Computed values

Calculations on N occupying the oxygen site in a-InGaZnO4 (at an O site originally bonded to Zn at 1.91 Å, In at 2.09 Å, In at 2.18 Å, In at 2.27 Å) with r²SCAN (remark: a learned potential made the glass; not checked against measurements, and a related check on crystals missed; a single hole may be bound too weakly; one site in one model) yield a transition level below conduction band (0/-1) of 0.86 eV and a transition level above valence band (0/-1) of 0.69 eV.